Simulation summary

Compound; Symmetry; System; Method; Proportion of heat-carrying phonon scattering caused by 4-phonon interactions at 300 K (Peierls-Boltzmann equation, DFT-PBEsol) [%]; Λ_50 (PBEsol phonon BTE, 300 K) [nm]
Ba3WO3N2; I4cm, No. 108; temperature: 300; PBEsol; 22; 7.0